Computed values

transition-state theory on HSE06-D3(BJ)//r²SCAN+rVV10 (no better than guessing on published processes) run on bare Si(100), with buckled dimers (p(2×2)) versus amorphous Si3N4 with 4.3 NH2 and 4.3 NH per nm², initial uptake of methylsilane with no inhibitor, precursor supplied at 10 Pa (remark: r2SCAN+rVV10 missed its lab check on sticking probabilities; first steps on ideal surfaces, not a film's selectivity; one patch of a glass that a learned potential made; the limits are for a further step that takes 1 s or no time; the slab has a lower form; this approach missed its lab check on selectivity; uptake on bare Si may be too low) finished: log10 relative uptake rate (bare Si vs. Si3N4, 600 °C, lower limit) = 7.7, log10 uptake rate ratio (bare Si/Si3N4, 600 °C, upper bound) = 8.8